First-principles data

compound, symmetry, functional, remark, bulk modulus [GPa], lab value
monoclinic ordered Sn₀.₃₇₅Si₀.₆₂₅, #6, SevenNet-0 (machine-learned potential), -, 56, -
rhombohedral Sc₂GaAlS₆, #146, MACE-MPA-0 (machine-learned potential), -, 84, -
GaAl4P5, R3m, PET-OMAD-S (machine-learned potential), -, 82, -
cubic ordered Na₀.₇₅Li₀.₂₅H, #221, r2SCAN, -, 27, -
monoclinic CdMnCl₄, #12, LDA, -, 28, -
orthorhombic Lu₂CoRu₅B₄, #65, MACE-MPA-0 (machine-learned potential), -, 207, -
trigonal In₂CS, #156, PBEsol, -, 75, -
trigonal ordered In₀.₇₅Ga₀.₂₅S, #156, PET-OMat-S+D3(BJ) (machine-learned potential), -, 33, -
zinc-blende gallium(III) antimonide, -, PBE, -, 45, bulk modulus = 56.3 GPa (zincblende)
Si3GeSn2, P3m1, PBE, -, 59, -
trigonal InGaSeTe, #156, LDA, -, 29, -
monoclinic SnGeSi₆O₁₆, #5, rigid-ion Morse (force field), -, 8, -
zinc-blende gallium(III) arsenide, #216, PBE+D3(BJ), -, 67, bulk modulus = 75 GPa (cubic)
monoclinic ordered Si₁.₅Ge₁.₅N₄, #5, SevenNet-0 (machine-learned potential), -, 220, -
monoclinic Cd₃Mg₅S₅Se₃, #8, PET-MAD-S 1.6 (machine-learned potential), -, 55, -
monoclinic CoNi₅Cu₂, #6, EAM (force field), -, 163, -
InGaAl10N6P6, P1, SevenNet-0 (machine-learned potential), -, 94, -
tetragonal Mg₂ZrO₄, #122, PBEsol, doubtful, 73, -
cubic Nb₆PtAu, #200, PBE, -, 196, -
rhombohedral In₄Al₄P₄SbAs₃, #160, PET-MAD-S 1.6 (machine-learned potential), -, 64, -
MgAlInS4, Imma, PET-OMAD-S (machine-learned potential), -, 73, -
rhombohedral InGaNSb, #160, PW91, -, 60, -
Cd2Al4Se5S3, Cm, PET-MAD-S 1.6 (machine-learned potential), -, 78, -
Cd2SiGeAs4, I-4, SevenNet-0 (machine-learned potential), -, 53, -